According to DFT-r2SCAN, hexagonal PaOs3B [P-6m2, hexagonal] has a calculated band gap of 0.00 eV. At the DFT-r2SCAN level, tetragonal K2TlBi2F10 [P4/m, tetragonal] shows a calculated band gap of 2.41 eV.